compound & symmetry & case & theory & remark & A$_{iso}$(¹⁷⁷Hf) [MHz] & ¹⁷⁷Hf anisotropic hyperfine parameter b (A∥ = a + 2b) [MHz] \\
\hline
monoclinic HfO$_{2}$ & P2$_{1}$/c, monoclinic & Fe$_{i}$, charge 0, spin 1, about C1 symmetry, nucleus: Hf with 7 O at 2.10 to 2.24 Å and 1 Fe at 2.73 Å, 2.73 Å from the atom with the most spin & PBEsol on HSE06 geometries & hardly checked against measurements for such a metal; the orbital term is left out, and may be large; the isotropic part lacks core polarization & -1.86 & -0.66 \\